Simulation summary

Within r²SCAN, La5ZnPb3 (space group P63/mcm) is found to have a logarithmic volume derivative of the magnetic moment of 0.00 and a K of 47.2 GPa.